First-principles data

Crystal	Space group	Case	Functional	Remark	Result	measured
LiMnSe2	I-42d	(111) surface	r²SCAN	-	surface energy per unit area 0.39 J m⁻²	-
Ca1 Ge1 Mn2 Na2 O12 V2	I4_1/acd	-	HSE	-	calculated band gap 2.81 eV	-
Mg1 P2 Se6 Zn1	P2_1	-	r²SCAN+rVV10	-	compression modulus 30 GPa	-
Ag4Au9Ga2	P31m	-	r²SCAN	-	E_form -0.04 eV/atom	-
Cd2 Cr3 Ir1 S8	R-3m	(01-12) surface	r²SCAN	-	surface energy per unit area 0.86 J m⁻²	-
TiMo3C4	P-3m1	(10-10) surface	r²SCAN	-	surface energy per unit area 2.36 J m⁻²	-
BiRe2O6	C2/c	-	r²SCAN+rVV10	-	E_form -1.66 eV/atom	-
Be1 I32 In8 Sr3	P1	-	optB86b-vdW	-	mean atomic volume 44.2 Å^3/atom	-
Al1 B2 Bi1 O6	R-3	(10-17) surface	r²SCAN	-	surface energy per unit area 0.75 J m⁻²	-
Ge1 O8 Sn3	P-42_1m	-	HSE	-	calculated minimum direct energy gap 2.83 eV; calculated band gap including spin-orbit coupling 2.83 eV	-
Ba1 Be1 F2 H2	Pnma	(110) surface	r²SCAN	-	surface energy per unit area 0.52 J m⁻²	-
Ba1 Hf2 N4 Zr1	R-3m	(0001) surface	r²SCAN	-	workfunction 2.81 eV	-
Al1 Ga1 Mg1 O4	Imma	compare: structure	BEEF-vdW against the same structure relaxed again	-	BEEF-vdW energy difference, this structure minus the lower one in its trial report 35 meV/atom	-
LiInO2 (lithium indate)	R-3m	-	r²SCAN+rVV10	-	shear modulus 54 GPa; modulus of elasticity 140 GPa	-
Dy1 S2 Tl1	R-3m	H in an interstitial position	the study of a defect (r²SCAN+rVV10, against HSE06's band edges)	-	defect formation enthalpy at mid-gap EF under the growth conditions most favourable to the defect 1.80 eV; ΔE_form(H_i, q = +1) at the VBM 1.16 eV	-
Al7 Cr1 O48 Ta16	Cmmm	-	HSE	-	calculated band gap 1.15 eV	-
ZnSiP2	Pna21	(010) surface, another cut	r²SCAN	-	surface energy per unit area 0.88 J m⁻²	-
scheelite-type yttrium vanadate	-	-	GGA-PBEsol	-	ρ_calc 4.86 g/cm3; energy relative to the most stable decomposition products 26 meV/atom	YVO4 (zircon type, I41/amd): density 4.25 g/cm³ (synthetic)
LiCuGaAlS4	P2221	-	r²SCAN+rVV10	-	shear modulus 31 GPa; modulus of elasticity 82 GPa	-
Ta28HgTe4Se4	P4mm	-	r²SCAN+rVV10	-	net magnetization 0.00 μB/atom	-
Bi1 Hf17 O48 Sn6	P2	-	r²SCAN	-	mean atomic volume 12.2 Å^3/atom	-
KBiO2	C2/c	-	HSEsol	-	calculated minimum direct energy gap 2.66 eV; calculated band gap including spin-orbit coupling 2.65 eV; ρ_calc 6.25 g/cm3; energy relative to the most stable decomposition products -41 meV/atom	-
Cd8 Mg27 Sn1 Te36	Pm	-	HSEsol	-	E_form -0.87 eV/atom	-
Al2 Ca2 Cd15 O32 Si6	P-1	-	r²SCAN	-	mean atomic volume 13.3 Å^3/atom	-
Ga1 Rb1 S2	C2/c	-	r²SCAN	-	calculated band gap 3.13 eV	-
orthorhombic vanadia	Pmmn	-	HSE	-	calculated band gap 3.42 eV	band gap 2.2 eV (indirect)
Mo1 O4 Ta1	Cmmm	-	r²SCAN	-	mean atomic volume 11.8 Å^3/atom	-
Bi6Mg26Th4O43	P-1	-	r²SCAN+U	-	net magnetization 0.00 μB/atom	-
Zr6TlAl6C9Sb2	R-3m	no spin	r²SCAN+rVV10	-	mean atomic volume 14.6 Å^3/atom	-
Cs3 S15 Sc7 Zr3	Cm	(20-3) surface	r²SCAN	may be polar	surface energy per unit area 0.50 J m⁻²	-
C4 N1 Ti4 W1	P6_3/mmc	-	r²SCAN	-	compression modulus 296 GPa	-
Ca1 Cu1 Li2 N4 P1 Sr1	P2_1	-	r²SCAN+U ΔSCF, scaled to measurement	-	predicted lowest Ce³⁺ 4f → 5d excitation energy 1.62 eV	-